When the homogeneous gas reaction in which Pt(CH3)2 oxidatively adds NH3 to afford PtH(CH3)2(NH2) is calculated with CCSD(T)//ωB97X-D3(BJ) (remark: the same calculation in ωB97M-V missed its lab check on activation energies; its basis overbinds saddles with such heavy atoms, so the barrier is probably too low), the ΔH‡ (298 K, singlet path, vs. separated reactants) is 54.8 kJ/mol. We ran PBE0-D3(BJ)//ωB97X-D3(BJ) on the gas-phase reaction HfCpCl3 + HOSiH2OSiH2OH → Hf(OSiH2OSiH2OH)CpCl2 + HCl (second reactant: a molecular model of a pair of neighbouring silanols; surface modeled: silica) (remark: not checked against measurements; the saddle lies below the separated products; a proton relay through the neighboring OH wasn't searched, and can be far lower; another of the model's groups binds in the highest saddle, which may lie too low) and found that its ΔH‡ (298 K, singlet path, vs. separated reactants) is -32.4 kJ/mol. We ran PW6B95-D3(BJ)//ωB97X-D3(BJ) on the gas-phase reaction Si(CH3)3(N(CH3)2) + SiH3OH → Si(CH3)3(OSiH3) + HN(CH3)2 (second reactant: a molecular model of a lone silanol, in its smallest model; surface modeled: silica) (remark: not checked against measurements) and found that its ΔH‡ (298 K, singlet path, vs. separated reactants) is 42.9 kJ/mol. We ran rev-vdW-DF2//PBE0-D3(BJ) on the gas-phase reaction CH3CH(OH)CH2NCH2 → CH2CHCH2NCH2 + H2O (remark: the same calculation in ωB97M-V missed its lab check on main-group barriers) and found that its activation enthalpy ΔH‡ at 298 K, one step is 238.5 kJ/mol. When the gas-phase silylation Co(CH2CHCH2)(CO)3 + SiH2Cl2 → Co(SiHCl2)(CO)3 + CH3CHCH2 is calculated with r2SCAN-D4//ωB97X-D3(BJ) (remark: not checked against measurements; part of the path wasn't followed, so the barrier may be higher), the ΔH‡ (298 K, singlet path, vs. separated reactants) is 74.0 kJ/mol. When the gas-phase reaction TaEt5 + H2S → TaEt4(SH) + C2H6 is calculated with ωB97M(2)//PBE0-D3(BJ) (remark: not checked against measurements; the barrier from the reactants' complex may be much higher), the one-step activation enthalpy at 298 K relative to the separated reactants is 21.9 kJ/mol. When the gas-phase reaction TiCl4 + H2O → TiCl3(OH) + HCl is calculated with CCSD(T)//PBE0-D3(BJ) (remark: not checked against measurements; the barrier from the reactants' complex may be much higher), the one-step activation enthalpy at 298 K relative to the separated reactants is 44.6 kJ/mol. We ran PBE0-D3(BJ)//ωB97X-D3(BJ) on the gas-phase reaction MoOF4 + HOSiH2OSiH2OH → Mo(OSiH2OSiH2OH)(OH)F4 (path: proton relay through the neighboring OH; second reactant: a molecular model of a pair of neighbouring silanols; surface modeled: silica) (remark: not checked against measurements; the direct proton transfer may be lower) and found that its ΔH‡ (298 K, singlet path, vs. separated reactants) is 40.3 kJ/mol. We ran ωB97M(2)//PBE0-D3(BJ) on the gas-phase reaction Rh(iPr-amd)3 + NH3 → Rh(NH2)(iPr-amd)2 + HiPr-amd (iPr-amd: N,N'-diisopropylacetamidinato) (remark: not checked against measurements; the saddle lies below the separated products; the barrier from the reactants' complex may be much higher) and found that its one-step activation enthalpy at 298 K relative to the separated reactants is 11.7 kJ/mol. We ran rev-vdW-DF2//PBE0-D3(BJ) on the gas-phase reaction SiF(CH3)3 → SiF(CH2)(CH3) + CH4 (remark: the same calculation in ωB97M-V missed its lab check on main-group barriers) and found that its activation enthalpy ΔH‡ at 298 K, one step is 337.1 kJ/mol. We ran ωB97M(2)//PBE0-D3(BJ) on the gas-phase reaction Al(C2H5)2(EtCp) → Al(C2H5)2(CH3) + cyclo[C(CH2)CHCHCHCH] (remark: the same calculation in ωB97M-V missed its lab check on main-group barriers; a bond opens before this saddle, over an unknown barrier) and found that its activation enthalpy ΔH‡ at 298 K, one step is 200.9 kJ/mol. When the gas-phase reaction Se(OMe)2 + NH3 → Se(NH2)(OMe) + MeOH is calculated with ωB97M(2)//PBE0-D3(BJ) (remark: not checked against measurements; the barrier from the reactants' complex may be much higher), the one-step activation enthalpy at 298 K relative to the separated reactants is 138.3 kJ/mol. When the gas-phase oxidative addition WCp2 + H2 → WH2Cp2 is calculated with ωB97M-V//ωB97X-D3(BJ) (remark: this method missed its lab check on activation energies; strong spin-orbit coupling is left out), the transition-state enthalpy relative to the separated reactants at 298 K for the triplet pathway is 73.2 kJ/mol. When the gas-phase reaction MoO2Cl2 + C6H5OH → MoO(OC6H5)(OH)Cl2 (second reactant: a molecular model of a phenolic hydroxyl; surface modeled: an oxidised carbon mask, or a resist) is calculated with PW6B95-D3(BJ)//ωB97X-D3(BJ) (remark: not checked against measurements), the ΔH‡ (298 K, singlet path, vs. separated reactants) is 68.7 kJ/mol. When the gas-phase reaction Ir(MeCp)(chd) + H2 → IrH(chd) + MeCpH (chd: 1,3-cyclohexadiene) is calculated with ωB97M(2)//PBE0-D3(BJ) (remark: not checked against measurements; the saddle lies below the separated products; oxidative addition wasn't searched), the one-step activation enthalpy at 298 K relative to the separated reactants is 160.7 kJ/mol. We ran ωB97M-V//ωB97X-D3(BJ) on the gas-phase addition MoOCl3 + SiH4 → MoH(SiH3O)Cl3 (remark: not checked against measurements) and found that its ΔH‡(298 K) relative to separated reactants on the doublet surface is 69.9 kJ/mol. When the gas-phase protolysis NbBr5 + HCl → NbBr4Cl + HBr is calculated with CCSD(T)//ωB97X-D3(BJ) (remark: the same calculation in ωB97M-V missed its lab check on activation energies; its basis overbinds saddles with such heavy atoms, so the barrier is probably too low), the ΔH‡ (298 K, singlet path, vs. separated reactants) is 19.6 kJ/mol. We ran PBE0-D3(BJ) on the gas-phase reaction PH3 + NH3 → PH2(NH2) + H2 (remark: not checked against measurements; the barrier from the reactants' complex may be much higher) and found that its one-step activation enthalpy at 298 K relative to the separated reactants is 241.7 kJ/mol and its activation entropy ΔS‡ at 298 K and 1 bar, elementary step, referenced to the isolated reactants is -135 J/(mol K). We ran PW6B95-D3(BJ)//ωB97X-D3(BJ) on the homogeneous gas reaction in which RhH(CO)3 oxidatively adds HCl to afford RhH2Cl(CO)3 (remark: the same calculation in ωB97M-V missed its lab check on activation energies) and found that its ΔH‡ (298 K, singlet path, vs. separated reactants) is 53.6 kJ/mol. When the gas-phase reaction MoOF4 + SiCl(OSiH3)3 → MoOClF3 + SiF(OSiH3)3 (second reactant: a molecular model of a chloride; surface modeled: silica) is calculated with r2SCAN-D4//ωB97X-D3(BJ) (remark: not checked against measurements), the ΔH‡ (298 K, singlet path, vs. separated reactants) is 55.8 kJ/mol. We ran CCSD(T)//PBE0-D3(BJ) on the gas-phase reaction GeH3(NiPr2) → GeH4 + iPrN=CMe2 (remark: not checked against measurements) and found that its ΔH‡_298K for a single step is 302.1 kJ/mol. We ran CCSD(T)//PBE0-D3(BJ) on the gas-phase reaction Al(CH3)2Cp → Al(CH3) + cyclo[CH(CH3)CHCHCHCH] (remark: the same calculation in ωB97M-V missed its lab check on main-group barriers) and found that its activation enthalpy ΔH‡ at 298 K, one step is 309.8 kJ/mol. When the gas-phase reaction ZnMe(OEt) → ZnMe(OH) + C2H4 is calculated with ωB97M(2)//PBE0-D3(BJ) (remark: not checked against measurements), the ΔH‡_298K for a single step is 253.3 kJ/mol. When the gas-phase reaction InCl2(NiPr2) → InCl2(NHiPr) + propene is calculated with r2SCAN-D4//PBE0-D3(BJ) (remark: not checked against measurements), the ΔH‡_298K for a single step is 231.2 kJ/mol. When the gas-phase ligand exchange MoH2Cp2 + AlCl3 → MoHCp2Cl + AlHCl2 is calculated with PBE0-D3(BJ)//ωB97X-D3(BJ) (remark: not checked against measurements; the saddle lies below the separated products), the ΔH‡ (298 K, singlet path, vs. separated reactants) is 18.5 kJ/mol. When the gas-phase oxidative addition Rh(acac) + N2H4 → Rh(acac)(NH2)2 (acac: acetylacetonate) is calculated with r2SCAN-D4//ωB97X-D3(BJ) (remark: the same calculation in ωB97M-V missed its lab check on activation energies; a ground state's spin is unsure), the transition-state enthalpy relative to the separated reactants at 298 K for the triplet pathway is -48.0 kJ/mol. We ran ωB97M-V//ωB97X-D3(BJ) on the gas-phase abstraction reaction of SiH2(CH3)2 with OH to give SiH(CH3)2 and H2O (remark: this method missed its lab check on activation energies) and found that its ΔH‡(298 K) relative to separated reactants on the doublet surface is -8.4 kJ/mol. When the gas-phase reaction HfCl3(NHEt) → HfCl3(NH2) + C2H4 is calculated with ωB97M(2)//PBE0-D3(BJ) (remark: not checked against measurements), the ΔH‡_298K for a single step is 310.4 kJ/mol. When the gas-phase abstraction Ru(C2H5)Cp(CO)2 + NH2 → Ru(C2H4)Cp(CO)2 + NH3 is calculated with PBE0-D3(BJ)//ωB97X-D3(BJ) (remark: the same calculation in ωB97M-V missed its lab check on activation energies), the ΔH‡(298 K) relative to separated reactants on the doublet surface is 5.4 kJ/mol. We ran CCSD(T)//PBE0-D3(BJ) on the gas-phase reaction SiHMe(OEt)2 → SiMe(OEt) + EtOH (remark: not checked against measurements) and found that its ΔH‡_298K for a single step is 328.9 kJ/mol. When the gas-phase protolysis CoCp2 + CH3OH → Co(CH3O)Cp + CpH is calculated with r2SCAN-D4//ωB97X-D3(BJ) (remark: the same calculation in ωB97M-V missed its lab check on activation energies; the saddle lies below the separated products), the ΔH‡(298 K) relative to separated reactants on the doublet surface is 78.3 kJ/mol. When the gas-phase reaction CH3C(O)OH + cyclo[OSiH2OSiH2] → CH3C(O)OSiH2OSiH2OH (second reactant: a molecular model of a siloxane ring of two Si; surface modeled: silica) is calculated with ωB97M-V//ωB97X-D3(BJ) (remark: not checked against measurements), the ΔH‡ (298 K, singlet path, vs. separated reactants) is -30.6 kJ/mol.